Simulation summary

Nb2MoSi2 in P4/mbm, W substituting for Mo, 1 in 6 / PBEsol / electronic DOS in a window of about ±0.4 eV centered on the Fermi energy 0.624 states/eV per atom
trigonal potassium palladium fluoride (K2PdF6) in P-3m1, neutral vacancy on the fluorine sublattice, simulation box of 27 atoms / AM05 / net spin magnetisation per cell 1 Bohr magnetons / max. atomic spin moment m_s 0.611 Bohr magnetons